Within PBE, zinc-blende SiGe(110) (film thickness: 9.8 Å, termination: H) is found to have an IP of 4.5 eV. Within HSE06, a neutral S vacancy (VS) (site 1 of 5) in a sheet of Ga4In2SeS5 (periodic cell with 36 atoms) (remark: doubtful) is found to have an IP of 5.8 eV. A two-dimensional crystal of Sb2SeTe2 [R-3m] (2 ML) was studied in r2SCAN+rVV10, where its IP equals 5.2 eV. Within PBEsol, Ga3InAs3Sb(010) [Cm] (8.3 Å slab) is found to have an IP of 4.9 eV. cesium hexaiodostannate(IV) double perovskite(111) (20.9 Å slab) was studied in PBE0@PBE, where its IP equals 6.8 eV. Experiment gives Cs2SnI6 (Fm-3m) an ionisation energy of 5.92 eV (approximate value, X-ray photoelectron spectroscopy). SnSi2Ge3(100) [I-4m2] (film thickness: 8.1 Å, termination: H) was studied in PBEsol, where its IP equals 4.4 eV. Within PBE, Pb5S4Se(100) [C2/m] (12.3 Å slab) is found to have an IP of 4.8 eV. The (100) surface of α-cristobalite SiO2 [P41212] (4.9 Å film) was studied in MS2, where its IP equals 8.8 eV. When SiO2 (amorphous) is measured, the ionisation energy is 9.4 eV. The (11-20) surface of RbKCl2 [R-3m] (6.8 Å film) was studied in PBE+D3(BJ), where its IP equals 5.6 eV. Within PBEsol+D3(BJ), a (10-10) film of GaSb (about 11 Å thick, with As for the outermost Sb) is found to have an IP of 4.8 eV. Within HSEsol, zinc silicon nitride(11-20) [P3m1] (9.1 Å slab) is found to have an IP of 5.9 eV. Within SCAN, rock-salt lead(II) selenide(001) (9.2 Å slab) is found to have an IP of 4.5 eV.